Computed values

- CoMnO6Sn2 (No. 146), -3% biaxial strain in the (0001) plane: GGA-PBE (remark: not the ground state) ε_zz (z normal to the (0001) plane) 3.297 %
- Ga2Ge2Te5 (No. 164), +2% biaxial strain in the (0001) plane: rev-vdW-DF2 ε_zz (z normal to the (0001) plane) -2.634 %
- ZrNbN2 (P-6m2), +3% biaxial strain in the (0001) plane: GGA-PBE ε_zz (z normal to the (0001) plane) -1.592 %
- C4Mo3Ta3 (No. 156), +0.8% biaxial strain in the (0001) plane: GGA-PBE ε_zz (z normal to the (0001) plane) -0.591 %
- Sb2TeSe (P3m1), -1% biaxial strain in the (0001) plane: PBE+D3(BJ) ε_zz (z normal to the (0001) plane) 1.137 %
- Sc2H3P3O9 (P63/m), -1.5% biaxial strain in the (0001) plane: GGA-PBE ε_zz (z normal to the (0001) plane) 0.329 %
- BiNbSe4 (No. 187), -2.4% biaxial strain in the (0001) plane: PBE+D3(BJ) (remark: doubtful) ε_zz (z normal to the (0001) plane) 1.781 %
- InGaMgO4 (R3m), +3% biaxial strain in the (0001) plane: GGA-PBEsol ε_zz (z normal to the (0001) plane) -2.694 %
- As7Ga3In4 (No. 160), -2% biaxial strain in the (0001) plane: GGA-PBEsol ε_zz (z normal to the (0001) plane) 1.125 %
- In3PAs2 (P3m1), -1.5% biaxial strain in the (0001) plane: GGA-PBE ε_zz (z normal to the (0001) plane) 0.861 %
- HfZrSe2Te2 (P-3m1), +3% biaxial strain in the (0001) plane: r2SCAN+D3(BJ) ε_zz (z normal to the (0001) plane) -1.516 %
- InO4ScZn (No. 160), +2% biaxial strain in the (0001) plane: GGA-PBE ε_zz (z normal to the (0001) plane) -1.654 %
- AlGaP2 (No. 160), -3.6% biaxial strain in the (0001) plane: GGA-PBEsol ε_zz (z normal to the (0001) plane) 1.952 %
- Li2NbO6Os (No. 146), -0.8% biaxial strain in the (0001) plane: GGA-PBE ε_zz (z normal to the (0001) plane) 0.649 %
- nitratine (NaNO3) (R-3c), -2.4% biaxial strain in the (0001) plane: GGA-PBEsol ε_zz (z normal to the (0001) plane) 3.064 %
- Ge3Si (No. 186), -0.8% biaxial strain in the (0001) plane: GGA-PBEsol ε_zz (z normal to the (0001) plane) 0.290 %
- NbVN2 (P-6), +3% biaxial strain in the (0001) plane: GGA-PBEsol ε_zz (z normal to the (0001) plane) -0.897 %
- Ga3InO6 (No. 146), -2% biaxial strain in the (0001) plane: GGA-PBEsol ε_zz (z normal to the (0001) plane) 1.717 %
- As2Cl2FeNb (No. 187), +2% biaxial strain in the (0001) plane: PBE+D3(BJ) ε_zz (z normal to the (0001) plane) -2.817 %
- Al4C5HfZr (No. 160), -1% biaxial strain in the (0001) plane: r²SCAN ε_zz (z normal to the (0001) plane) 0.407 %
- Al5As2P3 (No. 160), +4.5% biaxial strain in the (0001) plane: GGA-PBEsol ε_zz (z normal to the (0001) plane) -2.282 %
- GeS (germanium(II) sulfide) (No. 160), -3% biaxial strain in the (0001) plane: rev-vdW-DF2 ε_zz (z normal to the (0001) plane) 4.590 %
- GeSb2SnTe5 (No. 160), -3.6% biaxial strain in the (0001) plane: r2SCAN+rVV10 ε_zz (z normal to the (0001) plane) 3.996 %
- Mo2Se3Te (No. 156), -3% biaxial strain in the (0001) plane: PBE+D3(BJ) ε_zz (z normal to the (0001) plane) 1.317 %
- RbPb2PBr2 (P-6m2), -1% biaxial strain in the (0001) plane: GGA-PBE ε_zz (z normal to the (0001) plane) 0.636 %
- Mo2SeTe3 (No. 156), +0.75% biaxial strain in the (0001) plane: rev-vdW-DF2 ε_zz (z normal to the (0001) plane) -0.370 %
- Co5Cu (No. 187), +1.5% biaxial strain in the (0001) plane: GGA-PBE ε_zz (z normal to the (0001) plane) -0.908 %
- TiSiO4 (titanium orthosilicate) (No. 186), +1% biaxial strain in the (0001) plane: GGA-PBEsol ε_zz (z normal to the (0001) plane) -1.168 %
- C2PbSi (No. 160), -1% biaxial strain in the (0001) plane: GGA-PBE ε_zz (z normal to the (0001) plane) 0.331 %
- LiMg7 (No. 187), -0.5% biaxial strain in the (0001) plane: GGA-PBEsol ε_zz (z normal to the (0001) plane) 0.229 %
- α-lithium aluminium oxide (No. 166), +1.2% biaxial strain in the (0001) plane: GGA-PBEsol ε_zz (z normal to the (0001) plane) -0.299 %
- 2H-barium manganese trioxide (No. 194), +0.75% biaxial strain in the (0001) plane: GGA-PBEsol ε_zz (z normal to the (0001) plane) -0.141 %